{"formula": "SrCaAu2Sb2", "sg": "P-3m1", "xc": "r²SCAN+rVV10", "real part of the relative permittivity at 633 nm": 16, "dielectric loss factor ε″ at 633 nm wavelength": 21}
{"formula": "CrF6InV", "sg": "#149", "xc": "r²SCAN+U", "elastic shear modulus [GPa]": 13.1, "E-modulus [GPa]": 35.5, "lateral contraction ratio ν": 0.35, "D_calc [g/cc]": 3.74, "bulk modulus (K) [GPa]": 36.8, "A_U": 0.87}
{"formula": "YMgRu", "sg": "P21/c", "xc": "r²SCAN", "formation enthalpy [eV per atom]": -0.21}
{"formula": "layered FeLiO2", "xc": "r²SCAN+U", "oxygen electric field gradient (V_zz) [×10²¹ V/m²]": -0.78, "asymmetry parameter of the electric field gradient at O": 0.00, "O NQCC (absolute value) [MHz]": 0.481, "position of the highest-frequency peak in the oxygen NQR spectrum [MHz]": 0.144}
{"formula": "NiSbTm", "sg": "#216", "xc": "r²SCAN", "remark": "4f levels left out", "E_above_hull [meV/atom]": 0.0, "D_calc [g/cc]": 9.52, "E_form (SOC) [eV per atom]": -1.014}
{"formula": "BiCMg2Sc", "sg": "#123", "xc": "r²SCAN", "average volume of scandium atoms by Bader partitioning [Å^3]": 11.4, "average volume of magnesium atoms by Bader partitioning [Å^3]": 6.1, "average volume of carbon atoms by Bader partitioning [Å^3]": 23.6, "average volume of bismuth atoms by Bader partitioning [Å^3]": 44.2}
{"formula": "AuGa3Nb2", "sg": "#194", "xc": "r²SCAN", "imaginary dielectric function ε_2 (interband only) at 0.5 eV": 48, "imaginary dielectric function ε_2 (interband only) at 0.75 eV": 46, "imaginary dielectric function ε_2 (interband only) at 1 eV": 35, "imaginary dielectric function ε_2 (interband only) at 1.25 eV": 31, "imaginary dielectric function ε_2 (interband only) at 1.5 eV": 28, "imaginary dielectric function ε_2 (interband only) at 2 eV": 25}
{"formula": "C4H3CuI2N2", "sg": "#14", "xc": "r²SCAN+rVV10", "first-order pressure coefficient of the electronic gap [meV/GPa]": -49.0, "calculated volume deformation potential of the band gap a_V [eV]": 0.81, "calculated rate of change of the minimum vertical gap with the natural logarithm of volume [eV]": -0.37, "bulk modulus (K) [GPa]": 16.5}
{"formula": "CuIr2Mg3Y3", "sg": "#189", "xc": "r²SCAN", "total DOS at the Fermi energy calculated with SOC [per eV per atom]": 0.61, "E_coh (SOC) [eV per atom]": 4.32}
{"formula": "AsFeO", "sg": "#14", "xc": "HSE", "calculated E_g [eV]": 0.00}
{"formula": "AuCs2CuI6", "sg": "#139", "xc": "r²SCAN+rVV10", "shortest Cu–I bond length [Å]": 2.48, "shortest Au–I bond length [Å]": 2.68, "shortest Cs–I bond length [Å]": 4.09}
{"formula": "Cl3CuIRb2", "sg": "#41", "xc": "r²SCAN+rVV10", "electron effective mass [mₑ]": 4.70}